Calculated properties

Formula  Space group  Method  Result
Au4Cu2Pd3  #12  r²SCAN  450 nm reflectance 53 %; 550 nm reflectance 58 %; 633 nm reflectance 62 %; 650 nm reflectance 63 %
BaPt2P2  I4/mmm  r²SCAN  number of electrons in occupied 5p states per Ba atom 6.0; centroid of the occupied Ba 5p PDOS (E_F = 0) -13.50 eV; number of electrons in occupied 5d states per Pt atom 8.9; centroid of the occupied Pt 5d PDOS (E_F = 0) -4.03 eV; number of electrons in occupied 3p states per P atom 3.8; centroid of the occupied P 3p PDOS (E_F = 0) -4.32 eV
CuIr6Ru  #123  r²SCAN  ε_2^inter(0.5 eV) 181; ε_2^inter(0.75 eV) 105; ε_2^inter(1 eV) 100; ε_2^inter(1.25 eV) 100; ε_2^inter(1.5 eV) 69; ε_2^inter(2 eV) 38
AlBiCa2O6  #14  r²SCAN  elastic modulus c11 265 GPa; elastic modulus c12 108 GPa; elastic modulus c13 103 GPa; elastic modulus c22 279 GPa; elastic modulus c23 103 GPa; elastic modulus c33 271 GPa
Cu4ZnSn  F-43m  r²SCAN  number of electrons in occupied 3d states per Cu atom 9.8; centroid of the occupied Cu 3d PDOS (E_F = 0) -3.06 eV; number of electrons in occupied 3d states per Zn atom 10; centroid of the occupied Zn 3d PDOS (E_F = 0) -7.60 eV; number of electrons in occupied 5s states per Sn atom 1.6; centroid of the occupied Sn 5s PDOS (E_F = 0) -7.62 eV
GaIr2Fe4Si  #115  r²SCAN  wavelength at the reflectance minimum 420 nm; reflectivity at the dip wavelength 41 %
SmLa3Cs4Se8  #166  r2SCAN+rVV10 shifted to the HSE06 gap  refractive index for 589 nm light polarised normal to the c axis 2.44; n (E ∥ c, λ = 589 nm) 2.32
Ag4Cl3F  #59  r2SCAN shifted to the HSE06 gap  refractive index at 589 nm for light polarized along a 2.08; index of refraction for b-polarized light (589 nm) 2.04; n (E ∥ c, λ = 589 nm) 2.08